Computed values

[r²SCAN] beta-gallium oxide, S–Be complex (S_O–Be_Ga): (+3/+1) CTL above the VBM = 0.83 eV, (+1/-1) CTL above the VBM = 1.17 eV
[r²SCAN with HSE06 band edges] SrBiO2Br (Cmcm), Sn on Bi's site: (+1/0) CTL above the VBM = 1.49 eV, (+1/0) CTL below the CBM = 2.77 eV, (0/-1) CTL above the VBM = 2.09 eV, (0/-1) CTL below the CBM = 2.16 eV